DFT results

Calculations on Ni replacing Hf (NiHf) in baddeleyite-type hafnia (charge +1, spin 1/2, about C1 symmetry) with DD-PBE0 on HSE06 geometries (remark: a lower, rearranged state exists; the ground state is unsure) yield a net spin magnetization summed over all Hf sites of -0.02 electrons, a net spin magnetization summed over all Ni sites of -0.04 electrons and a net spin magnetization summed over all O sites of 1.06 electrons.